Calculated properties

CsBaP in P63/mmc | r2SCAN+rVV10 | formation energy -0.87 eV/atom